LAK on r²SCAN geometries gives an O atom (bonded to 2 In and 1 Zn; 3.16 Å from the defect) at interstitial H (charge +1; as a hydroxyl; nearest metals In at 2.4 Å, In at 2.5 Å, In at 2.6 Å, Ga at 3.1 Å and In at 3.1 Å) in amorphous phase of In-Ga-Zn-O with 3:1:1 cation stoichiometry (remark: such values missed their lab check; a learned potential made the glass) a ¹⁷O quadrupole coupling C_Q (eQV_zz/h) of 3.97 MHz.

HSE06 on r²SCAN+rVV10 geometries predicts that the polar Pca2₁ phase of HfO2 with 3.12 cat.% Ba and compensating vacancies on 1.56% of O sites (biaxially strained (+3%) (001) film, single Hf31BaO63 SQS, coherent polarization reversal, O-crossing path through Pbcm (cation planes traversed)) (remark: not checked against measurements) has an activation barrier for ferroelectric switching of 208.4 meV per formula unit.

r²SCAN on r²SCAN+rVV10 geometries predicts that an F atom (bonded to O of the surface) of reacted F2 (split into F (on Si) and FHO (with OH from the slab, with no bond to the surface)) on amorphous SiO2 with 4.1 OH groups/nm² (at a coverage of 0.69/nm²) (remark: one small patch, and a learned potential made the glass; the surface is metastable, as it has a lower form; other products may be lower) has an initial-state Bader charge of F (no core hole) of -0.20 e.

optB88-vdW//rev-vdW-DF2 predicts that the reaction Mo((CH3)3CN)2(HN(CH3)2)(NH)* → Mo((CH3)3CN)2(NH)* + HN(CH3)2* on Mo/N-terminated β-Mo2N(001) (remark: the same calculation in rev-vdW-DF2 missed its lab check) has a forward activation barrier from the adsorbed reactant of 0.28 eV.

PBE0-D3(BJ)/SMD//B3LYP-D4 with no outer waters predicts that the aqueous equilibrium [NbO(OH)4(H2O)]⁻ + H3PO4 ⇌ [NbO(HPO4)(OH)2(H2O)]⁻ + 2 H2O (ligand, in any protonation state: phosphate) (remark: not checked against measurements, and ωB97M-V/SMD's mean absolute error on binding constants is 8.1 log units) has a common logarithm of the reaction equilibrium constant at 25 °C of 14.7.

ωB97M-V//ωB97X-D3(BJ) predicts that the gas-phase dissociative ionization e⁻ + InH2(NHMe) → InH2 + NHMe⁺ (rearranged) + 2 e⁻ (remark: not checked against measurements) has a 0 K thermochemical limit for the reaction of 8.90 eV.

DFT-r2SCAN gives the 10 O atoms (those within 4 Å of the defect) at an O vacancy (charge 0; the missing O was bonded to 2 Ga and 1 Zn; nearest metals Ga at 1.4 Å, Ga at 1.4 Å, Zn at 2.1 Å, In at 3.1 Å and Zn at 3.2 Å) in amorphous phase of In-Ga-Zn-O with 1:1:2 cation stoichiometry (remark: not checked against measurements; a learned potential made the glass) a mean initial-state chemical shift in O 1s binding energy with respect to the same sites in the defect-free host of 0.15 eV.

ωB97M-V//ωB97X-D3(BJ) predicts that gaseous Ru(allyl)(CO)2 (name: (allyl)dicarbonylruthenium) has a Ru 4d weight in the hole orbital created by vertical ionization of 84 %, an O 2p weight in the hole orbital created by vertical ionization of 7 %, a C 2p weight in the hole orbital created by vertical ionization of 7 % and a hole-orbital RMS radius (vertical ionisation) of 1.4 Å.

r²SCAN+rVV10 predicts that the reaction Mo(C6H6)2 → C12H11Mo* + H* (by C-H scission) on clean Mo(110) (surface cell area 1.12 nm²) (remark: crowded by its periodic images) has a dTS(C–H) of the bond cleaved in the reaction of 1.40 Å, a TS imaginary frequency (lower bound) of 612 cm^-1 and a ΔZPE‡ relative to the separated reactants of -0.35 eV.

LAK on r²SCAN geometries predicts that an O atom (bonded to 1 In, 1 Ga and 2 Zn; 2.73 Å from the defect) at interstitial H (charge -1; as H on metal; nearest metals Zn at 1.7 Å, In at 1.8 Å, In at 2.7 Å, Zn at 3.3 Å and In at 3.4 Å) in amorphous In-Ga-Zn oxide (In:Ga:Zn = 1:3:6) (remark: such values missed their lab check; a learned potential made the glass; usually not the lowest form at this charge) has a ¹⁷O quadrupole coupling C_Q (eQV_zz/h) of -3.34 MHz.

DFT-HSE06 predicts that an oxygen divacancy (Vac_O–Vac_O) in MgO (magnesium oxide) (charge +1, spin 1/2, about D2h symmetry, nucleus: O with 6 Mg at 2.09 to 2.12 Å, 3.7 Å from the atom with the most spin, mean of 4 alike) has an isotropic ¹⁷O HFCC of 8.49 MHz, a ¹⁷O dipolar hyperfine coupling T (A∥ = a_iso + 2T) of -1.86 MHz, a ¹⁷O CQ of 0.15 MHz, an EFG asymmetry parameter η of 0.10, an integrated spin magnetization in the atom's Voronoi volume of 0.003 electrons and an integrated s spin density inside the atomic PAW sphere of -0.001 electrons.

r²SCAN-D4/SMD//B3LYP-D4 predicts that nucleophilic cleavage of the Si–Cl bond in Si(SiH3)3–Cl (a cluster model for Si following a halogen etch) by the F⁻ anion in aqueous media (4 additional explicit H₂O, etchant at 1 mol L⁻¹, associative reaction path) (remark: this method missed its lab check; no saddle was found, so a constrained structure stands in for it) has a G_rel of the 1st TS (forming Si–F bond, 25 °C, zero at separated reactants) of 28.1 kJ/mol and a free energy of the second transition state (Si–Cl bond breaking) relative to the isolated reactants at 25 °C of 22.9 kJ/mol.

LAK on r²SCAN geometries predicts that an O atom (bonded to 2 In and 2 Zn; 3.64 Å from the defect) at interstitial H (charge -1; as a hydroxyl; nearest metals Ga at 2.6 Å, In at 2.7 Å, In at 2.7 Å, In at 2.9 Å and Zn at 3.0 Å) in amorphous InGaZnO4 of low density (5.24 g/cm³) (remark: such values missed their lab check; a learned potential made the glass; metals trap two of the electrons, and in HSE06 such forms are almost never as stable as charge +1; includes a lasting rearrangement of the glass) has a ¹⁷O quadrupole coupling C_Q (eQV_zz/h) of 5.73 MHz.

ωB97M-V//ωB97X-D3(BJ) gives S⁺ formation from VS⁺ by V loss in the gas phase (remark: not checked against measurements; spin-contaminated; a ground state's spin is unsure) a D(0 K) of 6.94 eV.

transition-state theory on r²SCAN+rVV10 predicts that the reaction Mo(PhEt)2 → Mo(PhEt)* + PhEt* (Mo(PhEt)2 = bis(ethylbenzene)molybdenum) at a full inhibitor layer of acetylacetone (enol) (bound by Hacac → C5H7O2* + ½ H2; 3.4 per nm²), less one molecule per cell, on clean TiN(100) (1.78 nm² supercell, gas pressure 10 Pa) (remark: not checked against measurements; from a constrained structure, not a true saddle; its electronic state is in doubt; the final products' energy is unknown; with estimated vibrations) has a log10 of the net rate per site in s⁻¹ at 150 °C, ignoring competing reactions of -57.3, a log10 of the net rate per site in s⁻¹ at 250 °C, ignoring competing reactions of -46.7 and a log10 of the net rate per site in s⁻¹ at 350 °C, ignoring competing reactions of -39.4.

r²SCAN+rVV10 gives the reaction InMe3 → InMe2* + Me* (dissociative adsorption) on bare Si(100), with buckled dimers (p(2×2)) (cell area 1.18 nm²) (remark: this method missed its lab check on barriers; no saddle was found) an activation barrier (from the start of the path) of 0.00 eV.

DD-r²SCAN gives the vacancy-H pair (Vac_O–H_i) in ZnO (zinc oxide) (spin state with total moment 0 μB for defect charge +3 and 1 μB for defect charge +2, metastable form of the defect at charge +3) (remark: one charge is never the lowest (negative U); the pair isn't bound at some charges; one vibration describes it poorly; such barriers missed their lab check, and real ones can be far lower) a classical h⁺ capture barrier (CCD curve crossing, q_initial = +2) of 0.06 eV.

r²SCAN with half a core hole predicts that an O atom (of a hydroxyl; neighbours Zn at 2.02 Å (which has 4 O), Zn at 2.09 Å (5 O), In at 2.17 Å (6 O); H at 0.996 Å; 1.0 Å from the defect) at interstitial H (charge +1; as a hydroxyl; nearest metals Zn at 2.4 Å, In at 2.6 Å, Zn at 2.6 Å, Ga at 2.7 Å and In at 2.8 Å) in amorphous In-Ga-Zn oxide (In:Ga:Zn = 2:1:1) (1 eV broadening, energy scale calibrated to ZnO's measured peak) (remark: such values missed their lab check; a learned potential made the glass; includes a lasting rearrangement of the glass) has an oxygen K-edge photoabsorption onset (defined by σ reaching 0.25 Mb) of 533.46 eV, a center of mass of the O K-edge XAS spectrum between 528 and 548 eV of 540.29 eV, an O K-edge XAS peak position (1st of 3 peaks) of 535.7 eV, an O K-edge absorption peak energy (2nd of 3 peaks) of 539.7 eV and a photon energy at the 3rd of 3 O K-edge absorption maxima of 541.8 eV.

transition-state theory on HSE06-D3(BJ)//r²SCAN+rVV10 gives the reaction HfCl4 → HfCl3* + Cl* (opening one of the surface's Si-N bonds) on amorphous Si3N4 surface with 4.3 F atoms and 4.3 NH groups per nm² (1.16 nm² supercell, gas pressure 10 Pa) (remark: r2SCAN+rVV10 missed its lab check on sticking probabilities; its edge-sharing tetrahedra may be unusually reactive; one patch of a glass that a learned potential made; the product can fall back, so it assumes a further step that takes 1 s; the saddle covers only part of the step; the slab has a lower form; with estimated vibrations) a log10 of the net rate per site in s⁻¹ at 150 °C, ignoring competing reactions of -7.0, a log10 of the net rate per site in s⁻¹ at 250 °C, ignoring competing reactions of -8.2, a log10 of the net rate per site in s⁻¹ at 350 °C, ignoring competing reactions of -9.1 and a log10 of the net rate per site in s⁻¹ at 450 °C, ignoring competing reactions of -9.8.

DFT-r2SCAN predicts that the Σ51 (117)[1-10] symmetric tilt grain boundary in bcc W (remark: not checked against measurements) has a work of separation per unit area of 5.68 J/m².

transition-state theory with Eckart tunneling on ωB97M-V//ωB97X-D3(BJ) predicts that the silyl-transfer reaction Ga(CH3)3 + SiH2Cl2 → Ga(SiHCl2)(CH3)2 + CH4 in the gas phase (remark: not checked against measurements) has a log₁₀[k∞(100 °C)/(cm³ molec⁻¹ s⁻¹)] of -34.2, a log₁₀[k∞(200 °C)/(cm³ molec⁻¹ s⁻¹)] of -30.1, a log₁₀[k∞(300 °C)/(cm³ molec⁻¹ s⁻¹)] of -27.3 and a log₁₀[k∞(400 °C)/(cm³ molec⁻¹ s⁻¹)] of -25.4.

r²SCAN+rVV10 gives polar Pca2₁ Hf0.5Zr0.5O2 with cation-site fractions of 12.5% Gd and 12.5% Ta (stress-free, Hf12Zr12Gd4Ta4O64 SQS supercell, one configuration) a density ρ of 8.556 g cm⁻³ and an effective frequency of the polar lattice vibrations of 292 cm^-1.

PBEsol on r²SCAN geometries predicts that an extra Ru atom in amorphous Y2Si2O7 (charge +1, Fermi level at mid-gap, mean over cells' lowest sites) (remark: not checked against measurements; a learned potential made the glass) has a dissolution energy relative to bulk Ru of 3.76 eV and a solution energy relative to an isolated Ru atom of -4.01 eV.

transition-state theory on HSE06-D3(BJ)//r²SCAN+rVV10 with a CCSD(T) cluster correction gives the etch step (*Ge)2(*GeH)GeH + H2O(g) + NH3(g) → (*Ge)2(*GeH)Ge(OH) + H2(g) + NH3(g) (H2O replacing H, with NH3 as the proton's relay) on H-Ge(100) surface (2×1, 1 H on each dimer atom) (cell area 1.28 nm²) (remark: r2SCAN+rVV10 missed its lab check on barriers) a log₁₀[k(25 °C)/s⁻¹] for reaction from the adsorbed complex of -19.0, a log₁₀[k(250 °C)/s⁻¹] for reaction from the adsorbed complex of -6.4 and a log₁₀[k(600 °C)/s⁻¹] for reaction from the adsorbed complex of 0.2.